Computed values

[r²SCAN] zinc tin nitride in P21/c: density ρ = 6.216 g/cm³, nearest-neighbor distance averaged over all atoms = 2.032 Å, a = 5.733 Å, cell parameter along the b axis = 6.718 Å, lattice parameter c = 5.886 Å, β angle of the conventional unit cell = 90.90 deg
[GGA-PBE] SiTa in Fm-3m: density ρ = 10.13 g/cm³, nearest-neighbor distance averaged over all atoms = 2.578 Å, a = 5.156 Å, average distance from the Si site to its 6 nearest neighbors = 2.578 Å
[rev-vdW-DF2] As3B5GaN3 in P-6m2: density ρ = 3.868 g/cm³, nearest-neighbor distance averaged over all atoms = 1.821 Å, a = 3.125 Å
[GGA-PBE] Sc3Tl in Pm-3m: density ρ = 6.032 g/cm³, nearest-neighbor distance averaged over all atoms = 3.208 Å, a = 4.537 Å, average distance from the Sc site to its 12 nearest neighbors = 3.208 Å